Calculated properties

When N on O's site with added H near the interface of amorphous Al2O3 on β-Ga2O3(-201) (3.3 Å into the β-Ga2O3 from interface 1) is calculated with r²SCAN (remark: one site in one model; not checked against measurements), the passivation reaction energy (negative if exothermic) exchanging atoms with H2 molecules (Fermi level at mid-gap of β-Ga2O3) is -2.15 eV.
We ran HSE06 + one-dimensional multiphonon theory on Re on the Al site in wurtzite AlN (total magnetization (μB): 1 for q = -1, 0 for q = -2, metastable minimum for q = -1) (remark: such values missed their lab check badly, and real capture can be far faster) and found that its direct multiphonon capture cross-section at 300 K (electron capture at charge -1) is 9.8e-17 cm², its direct multiphonon capture cross-section at 150 K (electron capture at charge -1) is 2.3e-17 cm², its direct multiphonon capture cross-section at 450 K (electron capture at charge -1) is 1.8e-16 cm², its direct multiphonon capture coefficient at 300 K (electron capture at charge -1) is 2.1e-09 cm³/s and its activation energy of the capture cross-section near 300 K (electron capture at charge -1) is 0.04 eV.
We ran PBEsol at r2SCAN's lattice on Si on the Hf site adjacent to Si on the Hf site in monoclinic HfO2 (charge +1, C1 symmetry, local vibrational mode: the highest of 2, mainly a stretch of O-Si) (remark: its lab check passed, but had no case like this) and found that its harmonic wavenumber (96-site cell, one k-point) is 906 cm-1.
We ran HSE06-D3(BJ) on the band of the O-H stretch of hydrogen-bonded OH bonded to Hf and Si (one mode per cell) at the reacting site after the step O-HfCl3* + H2O2 → O-HfCl2(OOH)* + HCl (earlier: HfCl4 binds at O-H and loses Cl as HCl) on Q³ α-cristobalite SiO2(101) surface (4.9 SiOH nm⁻²) (lateral cell size 1.6 nm²) (remark: the product may have lower forms) and found that its mean length of the stretching bonds is 0.972 Å.
When Si on Zn's site in ZnInGaO4 (R3m) (ordered model, charge +2, no free-carrier scattering, 1e20 defects/cm³) is calculated with r2SCAN + T-matrix and Boltzmann transport (remark: this method missed its lab check on dopants that give free carriers; the defect's scattering is probably a little low; the real, disordered material conducts heat much less well), the mean phonon-defect scattering rate (0.5 THz) is 0.078 ns⁻¹ and the mean phonon-defect scattering rate (1 THz) is 2.2 ns⁻¹.
When the gas-phase ligand transfer Pt(CH3)2(1,5-cod) + AlI3 → Pt(CH3)(1,5-cod)I + Al(CH3)I2 (cod: 1,5-cyclooctadiene) is calculated with transition-state theory with Eckart tunneling on PBE0-D3(BJ)//ωB97X-D3(BJ) (remark: not checked against measurements; part of the path wasn't followed, so the barrier may be higher; overstated, as the saddle lies below the reactants), the log10 of the rate constant in cm³ molecule⁻¹ s⁻¹ (100 °C, high-pressure limit) is -9.8, the log10 of the rate constant in cm³ molecule⁻¹ s⁻¹ (200 °C, high-pressure limit) is -9.8, the log10 of the rate constant in cm³ molecule⁻¹ s⁻¹ (300 °C, high-pressure limit) is -10.3 and the log10 of the rate constant in cm³ molecule⁻¹ s⁻¹ (400 °C, high-pressure limit) is -11.2.
We ran HSE on C on the N site adjacent to Mg on the B site in hexagonal BN (at the measured lattice, charge +1, spin 1/2, about Cs symmetry, nucleus: N with 3 B at 1.44 to 1.45 Å, 2.45 Å from the atom with the most spin, mean of 2 alike, the lower in isotropic coupling's size of 2 such) and found that its isotropic ¹⁴N hyperfine coupling a is 5.95 MHz, its axial ¹⁴N hyperfine coupling b (A∥ = a + 2b) is 1.86 MHz, its quadrupole coupling eQVzz/h of ¹⁴N is -0.15 MHz, its field-gradient asymmetry η is 0.72, its net spin on the atom (in its Voronoi cell) is 0.029 electrons and its net s spin on the atom (in its PAW sphere) is 0.002 electrons.
We ran r2SCAN on HSE06 geometries on Mg on the Si site adjacent to a Si-on-N antisite in β-Si3N4 (charge -2, spin 1/2, on the N site with 3 Si at a mean 1.74 Å, about Cs symmetry, nucleus: N with 2 Si at 1.64 to 1.65 Å and 1 Mg at 1.89 Å, 3.68 Å from the atom with the most spin) (remark: in a test radical the isotropic part was over 25% off the all-electron value) and found that its isotropic ¹⁴N hyperfine coupling a is 5.25 MHz and its axial ¹⁴N hyperfine coupling b (A∥ = a + 2b) is 0.77 MHz.
When N diffusion along the fcc-Cu (001) Σ5 twist grain boundary is calculated with RPBE (remark: the same calculation in r2SCAN missed its lab check), the energy of the substitutional N above the most stable state of N there is 0.52 eV and the energy of the interstitial N above the most stable state of N there is 0.00 eV.
When the gas-phase reaction Al(CH3CH(CH3)O)(CH3)2 + Si(NH2)(OSiH3)3 → Al(NHSi(OSiH3)3)(CH3)2 + CH3CH(CH3)OH (second reactant: a molecular model of an amino group on oxide; surface modeled: silicon oxynitride) is calculated with collision-limit rate theory on r2SCAN-D4//ωB97X-D3(BJ) (remark: not checked against measurements; no saddle was found, and the real rate may be far lower; the pair has a much lower bound form, so the molecule may stay on the site instead; the new group bends back onto the metal, which a surface may not allow; the path was sought to a higher form of the product, so it may be slower), the log10 of an upper bound on the rate constant in cm³ molecule⁻¹ s⁻¹ (100 °C, high-pressure limit) is -13.9, the log10 of an upper bound on the rate constant in cm³ molecule⁻¹ s⁻¹ (200 °C, high-pressure limit) is -13.2, the log10 of an upper bound on the rate constant in cm³ molecule⁻¹ s⁻¹ (300 °C, high-pressure limit) is -12.8 and the log10 of an upper bound on the rate constant in cm³ molecule⁻¹ s⁻¹ (400 °C, high-pressure limit) is -12.5.
When H GB diffusion in fcc Ir (along the Σ3(111)[1-10] STGB) is calculated with r²SCAN (remark: this method missed its lab check), the migration barrier of the interstitial H (along [1-10]) is 0.29 eV and the migration barrier of the interstitial H (along [11-2]) is 0.29 eV.
We ran binary-encounter-Bethe (BEB) theory on G0W0 levels//ωB97X-D3(BJ) on gaseous AuF (name: gold monofluoride) (remark: not checked against measurements) and found that its electron-impact ionization rate coefficient (Maxwellian electrons, kT = 2 eV) is 1.5e-16 m³/s, its electron-impact ionization rate coefficient (Maxwellian electrons, kT = 3 eV) is 1.4e-15 m³/s, its electron-impact ionization rate coefficient (Maxwellian electrons, kT = 5 eV) is 9.8e-15 m³/s and its electron-impact ionization rate coefficient (Maxwellian electrons, kT = 10 eV) is 5.2e-14 m³/s.
When the gas-phase ion-pair formation e⁻ + SbH2(OSiMe3) → SbH2⁻ + OSiMe3⁺ (rearranged) + e⁻ is calculated with ωB97M-V//ωB97X-D3(BJ) (remark: not checked against measurements), the thermochemical threshold energy at 0 K is 8.01 eV.
We ran r2SCAN+rVV10 on a shorted parallel-plate capacitor made of (0001)-oriented WZ AlN and (111)-oriented, titanium-terminated TiN electrodes (8 cation planes thick, rock-salt TiN strained to fit the film, abrupt single-domain model, with 1 N added for each outermost cation at its top interface, polarized away from the top interface, at the interface that the polarization points away from) (remark: not checked against measurements; an electrode reconstructed) and found that its distance from the film's outermost cations to the electrode's first plane is 2.92 Å, its buckling of the electrode's first plane is 1.12 Å, its Bader charge of the nearer half of the electrode is 20.89 e/nm², its mean Bader charge of the film's outermost N is -1.84 e and its greatest height of the film's N beyond its outermost cations is 3.11 Å.
When *Al(C2H5)2 → *Al(C2H5) + *C2H5 on the Al-terminated (100) facet of NiAl is calculated with harmonic transition-state theory on rev-vdW-DF2 (remark: this method missed its lab check on barriers), the log10 of the forward rate constant in s⁻¹ (200 °C) is 11.3, the log10 of the forward rate constant in s⁻¹ (300 °C) is 11.5, the log10 of the forward rate constant in s⁻¹ (400 °C) is 11.6 and the log10 of the backward rate constant in s⁻¹ (300 °C, per site at unit coverages) is 4.1.
We ran r²SCAN on wurtzite AlN with 16.7% Mg and 16.7% Zr on the cation sublattice ((0001) thin film, -1% epitaxial strain, one Al32Mg8Zr8N48 SQS supercell, lowest unconstrained path found for ferroelectric switching of 48 f.u.) (remark: not checked against measurements) and found that its switching barrier is 62.7 meV per formula unit.
We ran GGA-PBEsol on diffusion of the interstitial B along the Σ3 (112)[1-10] symmetric tilt grain boundary in CsCl-type RhAl (remark: not checked against measurements) and found that its segregation energy from the same defect in bulk RhAl (negative if bound) is -2.22 eV.
When a Cl atom (bonded to Ti of the surface) of the adsorbed product of the step SiCl3* → SiCl2* + Cl* (earlier: Si2Cl6 dissociates at its bond to SiCl3; SiCl3 = trichlorosilyl) on bare TiN (100) substrate (θ = 0.86 nm⁻²) is calculated with RPBE ΔSCF on r2SCAN+rVV10 geometries (remark: not checked against measurements; the program warned about the relaxation's electronic state; the product may have lower forms), the core-level Cl 2p3/2 binding-energy shift (relative to Cl bonded to Si in gaseous Si2Cl6, after adding the adsorbate-free surface's work function) is -5.83 eV.
When the reaction Ru(PF3)* → Ru* + PF3* on Al/Ru-terminated RuAl(110) is calculated with rev-vdW-DF2 (remark: this method puts whole depositions too far uphill), the reaction energy (each species adsorbed separately) is -0.58 eV.
We ran r2SCAN+rVV10 on a gain peak (mostly the symmetric stretch of H bonded to Mo and Si) in the infrared difference spectrum (after less before, reacting groups only, field normal to the surface, 20 cm-1 line width) of the step SiH2Cl2 → SiH2Cl* + Cl* on pristine Mo(110) (lateral cell size 1.1 nm²) (remark: not checked against measurements; the product may have lower forms) and found that its infrared intensity gained (per cell, as that of one line of the same height) is 31 km/mol.
When selenium on the phosphorus sublattice at the In-core 90° Shockley partial dislocation in InP (F-43m) (Burgers vector 1/6⟨112⟩, line along ⟨110⟩, glide plane (111), core structure: glide set, with the double-period reconstruction, one defect per 16.7 Å of line) is calculated with HSE06 on r2SCAN geometries (remark: the same calculation in r2SCAN missed its lab check in Si; includes the potential of a charged line, which depends on the cell), the binding energy to the dislocation (positive if they attract, Fermi level 0.82 eV above the valence band) is 0.53 eV and the binding energy to the dislocation (positive if they attract, Fermi level 1.35 eV above the valence band) is 0.53 eV.
When the gas-phase abstraction Zn(CH3)2 + O → Zn(CH2)(CH3) + OH is calculated with PW6B95-D3(BJ)//ωB97X-D3(BJ) (remark: the same calculation in ωB97M-V missed its lab check on activation energies; the saddle lies below the separated products), the activation enthalpy at 298 K (from separated reactants, triplet path) is -56.6 kJ/mol.
When an O atom (bonded to 1 In, 2 Ga and 1 Zn; 3.37 Å from the defect) at an O vacancy (charge +2; the missing O was bonded to 2 Ga and 1 Zn; nearest metals Ga at 2.0 Å, Ga at 2.3 Å, Ga at 2.6 Å, Zn at 2.7 Å and In at 3.4 Å) in In-Ga-Zn oxide (amorphous, 1:4:1 metal atomic ratio) is calculated with HSE06 on r2SCAN geometries (remark: such values missed their lab check; a learned potential made the glass; includes a lasting rearrangement of the glass), the quadrupole coupling C_Q of ¹⁷O is -2.24 MHz.
We ran r2SCAN on r2SCAN+rVV10 geometries on a free-standing (-111) slab of monoclinic (P21/c) ZrO2 with 6 cation layers (clean film with 2 Sc on the Zr sublattice and 1 O vacancy per cell (A = 44 Å²), Sc in the cation layer nearest the vacuum) (remark: the same calculation in r2SCAN+rVV10 missed its lab check) and found that its segregation energy from the film's middle (negative if favorable) is -0.592 eV per Sc.